First-principles data

Ba3Ga4O9 (P-1) by r²SCAN => nearest neighbours (Ga–O) 1.80 Å, nearest neighbours (Ba–O) 2.50 Å
tetragonal AsFeMn (P4/nmm) by r²SCAN => nearest neighbours (Mn–As) 2.50 Å, nearest neighbours (Fe–As) 2.52 Å
monoclinic C₈H₆CdClN₃O₃S (P2₁) by r2SCAN+rVV10 => nearest neighbours (C–H) 1.08 Å, nearest neighbours (C–N) 1.31 Å, nearest neighbours (C–C) 1.39 Å, nearest neighbours (O–S) 1.45 Å, nearest neighbours (Cd–N) 2.32 Å, nearest neighbours (Cd–Cl) 2.56 Å
skutterudite iridium triarsenide by r²SCAN => nearest neighbours (Ir–As) 2.45 Å
hexagonal CrAs (chromium arsenide) (P6₃/mmc) by r²SCAN => nearest neighbours (Cr–As) 2.56 Å
cubic ordered In₀.₇₅Al₀.₂₅P (P4̄3m) by r²SCAN => nearest neighbours (Al–P) 2.39 Å, nearest neighbours (In–P) 2.55 Å
clinopyroxene CaGe₂O₆Zn (C2/c) by r²SCAN => nearest neighbours (Ge–O) 1.72 Å, nearest neighbours (Zn–O) 2.07 Å, nearest neighbours (Ca–O) 2.36 Å
trigonal BaCa₂MgO₈Si₂ (P3̄) by r²SCAN => nearest neighbours (Si–O) 1.60 Å, nearest neighbours (Mg–O) 2.07 Å, nearest neighbours (Ca–O) 2.26 Å, nearest neighbours (Ba–O) 2.79 Å
rhombohedral calcium hafnium oxide Ca₂Hf₇O₁₆ (R3̄) by r²SCAN => nearest neighbours (Hf–O) 2.02 Å, nearest neighbours (Ca–O) 2.45 Å
monoclinic CuP₃Si₂ (Cc) by r²SCAN => nearest neighbours (Si–P) 2.21 Å, nearest neighbours (Cu–P) 2.25 Å
orthorhombic F₄SW (Pca2₁) by r2SCAN+rVV10 => nearest neighbours (W–F) 1.84 Å, nearest neighbours (W–S) 2.09 Å
orthorhombic chromium zirconium tantalum oxide Cr₂ZrTaO₈ (Cmmm) by r²SCAN => nearest neighbours (Cr–O) 1.95 Å, nearest neighbours (Ta–O) 1.97 Å, nearest neighbours (Zr–O) 2.07 Å